Computed values

## cadmium silicon diarsenide, (11-20)-oriented slab, about 8 Å thick (on the ordered crystal's own axes)
r²SCAN results
theoretical band gap: 0.52 eV